{"compound": "In5 Rh2", "space_group": "#12", "system": "(100) slab, 13.2 Å thin film", "method": "r2SCAN", "density of electronic states g(E) within roughly 0.2 eV on either side of the Fermi level [states/eV per atom]": 0.429}
{"compound": "Ge6 Ta1 Ti2", "space_group": "#21", "system": "(001) slab, 6.7 Å thin film", "method": "rev-vdW-DF2", "density of electronic states g(E) within roughly 0.2 eV on either side of the Fermi level [states/eV per atom]": 0.970}